Simulation summary

Compound, System, Functional, Remark, E(+1/0) − EV in terms of the 4H-SiC valence band edge [eV]
near-interface Si_C defect in SiO₂/4H-SiC(112̄0), "4-fold Si-coordinated site in 4H-SiC, 6.8 Å away from interface 2", r2SCAN, one site in one model; the same calculation in HSE06 missed its lab check, 0.03